Simulation summary

- Tl₂K₄Rb₂SeCl₇ [P1, triclinic], well-separated dopants: r2SCAN interaction energy of the pair (negative for attraction) -1.659 eV
- CuZn₇Zr₈ [Fd3̄m, cubic], well-separated dopants: CHGNet 0.3.0 (machine-learned potential) interaction energy of the pair (negative for attraction) 0.022 eV
- Ga₉ZnMn₂ [P1, triclinic], well-separated dopants: CHGNet 0.3.0 (machine-learned potential) interaction energy of the pair (negative for attraction) -0.047 eV
- Mg₈O₂AsS₅ [Cm, monoclinic], well-separated dopants: HSEsol (remark: doubtful: it includes the strain energy of another functional's geometry) interaction energy of the pair (negative for attraction) 0.079 eV
- Pb₂₅Na₂Se₂₇ [I4mm, tetragonal], intermediate defect pair: r2SCAN (remark: doubtful) interaction energy of the pair (negative for attraction) 0.485 eV
- Ga₆AuPd₅Mg₃Ca₃ [P31m, trigonal], intermediate defect pair: HSE06 (remark: doubtful: it includes the strain energy of another functional's geometry) interaction energy of the pair (negative for attraction) 0.067 eV
- Ni₅LiCs₄S₈ [Pm, monoclinic], pair in the close arrangement: MACE-MPA-0 (machine-learned potential) interaction energy of the pair (negative for attraction) 0.848 eV
- Zn₂V₉Si₁₆ [P1, triclinic], pair in the close arrangement: BEEF-vdW (remark: doubtful: it includes the strain energy of another functional's geometry) interaction energy of the pair (negative for attraction) 0.100 eV
- AgMg₇Si₄ [Cm, monoclinic], intermediate defect pair: OFR2 (remark: doubtful: it includes the strain energy of another functional's geometry) interaction energy of the pair (negative for attraction) 0.557 eV
- Ga₃Pt₂Rh₁₀La₆As₉ [C2, monoclinic], pair in the close arrangement: PBEsol (remark: doubtful: the cells may differ in a second way, such as a distortion that only some of them made, so their differences needn't come from the stated change) interaction energy of the pair (negative for attraction) -0.219 eV
- Yb₉Si₁₃Ge₂ [P1, triclinic], pair in the close arrangement: r2SCAN-L (remark: doubtful: it includes the strain energy of another functional's geometry) interaction energy of the pair (negative for attraction) -0.460 eV
- In₅Cu₁₀B₅Se₁₈Br₂ [P1, triclinic], intermediate defect pair: optPBE-vdW (remark: doubtful: it includes the strain energy of another functional's geometry) interaction energy of the pair (negative for attraction) -0.997 eV